Calculated properties

When TaNiSi [C2/m] is calculated with LDA (remark: doubtful: it includes the strain energy of another functional's geometry), the ΔE_f is -0.66 eV per atom.